Calculated properties

| compound | symmetry | functional | volume [Å³ per atom] |
|---|---|---|---|
| TaAg | P4/nmm | PET-OMat-S (machine-learned potential) | 18.0 |